DFT results

Task: estimate the r²SCAN+rVV10 result for BaGeSiS4 (P21/m).
Answer: K/G 2.10, longitudinal speed of sound 3.80 km/s, transverse sound velocity 2.05 km/s, average speed of sound 2.29 km/s, Debye characteristic temperature 232 K and lower limit of lattice thermal conductivity 0.51 W/(m K)

Q: What does r²SCAN+rVV10 give for CrW2Te2Se4 (Pc)?
A: The fractional change in magnetic moment per fractional change in volume is 0.34 and the B is 35.5 GPa.